DFT results

Crystal & Symmetry & Theory & Remark & ΔE$_{mix}$ vs. C2/m Sr$_{2}$Ca$_{3}$Ir$_{2}$ and C2/m Sr$_{2}$Ca$_{3}$Pd$_{2}$ [meV atom⁻¹] \\
\hline
Sr$_{4}$Ca$_{6}$PdIr$_{3}$ & #1 & SOGGA11 & doubtful: it includes the strain energy of another functional's geometry & -10.60 \\